Compound & Symmetry & Case & Functional & Remark & Result \\
\hline
SrZnO2 & R-3m & - & HSE06 & without LO-TO splitting & ω$_{max}$(Γ) 765 cm^-1 \\
IrRhPt$_{10}$ & C2/m & (001) plane strained biaxially by +4.5% & PBEsol & without LO-TO splitting & ω$_{max}$(Γ) 192 cm^-1 \\
KIn$_{4}$ & I4/mmm & - & r2SCAN & - & ρ(300 K) 20.2 micro-ohm cm \\
Nb$_{2}$S$_{3}$O & Pm & - & rVV10 & - & heat of formation -1.46 eV atom⁻¹ \\